Computed values

diamond (carbon), substitutional gadolinium / r2SCAN (remark: this charge state isn't settled) / distance from the Gd atom to its nearest neighbour, C (charge +1) 1.93 Å / displacement of the Gd atom from the lattice site (charge +1) 0.30 Å